First-principles data

Formula; Space group; Method; net spin moment [μB/atom]
orthorhombic Ga2Ba3Si2; Immm; r2SCAN meta-GGA; 0.00